Computed values

compound	symmetry	functional	incompressibility [GPa]
CaPb4S5	Immm	PET-OMAD-S (machine-learned potential)	55
barium calcium sulfide Ba3CaS4	P4/mmm	PET-OMAD-S+D3(BJ) (machine-learned potential)	51
SrMgPd2 intermetallic	R-3m	MACE-MPA-0 (machine-learned potential)	46
Ga3AlSbAs3	Pmm2	PBEsol	64